{"formula": "zinc-blende GaP", "sg": "F-43m", "case": "Cd on Ga's site next to Cd on Ga's site, charge -1, spin 1/2, about C2v symmetry", "xc": "HSE06", "net spin on all the Cd atoms [electrons]": 0.08, "net spin on all the Ga atoms [electrons]": 0.04, "net spin on all the P atoms [electrons]": 0.89}
{"formula": "wurtzite GaN", "sg": "P63mc", "case": "Cd on Ga's site next to interstitial Li, charge +1, spin 1/2, about Cs symmetry", "xc": "PBEsol on HSE06 geometries", "net spin on all the Cd atoms [electrons]": 0.03, "net spin on all the Ga atoms [electrons]": 0.01, "net spin on all the Li atoms [electrons]": 0.00, "net spin on all the N atoms [electrons]": 0.97}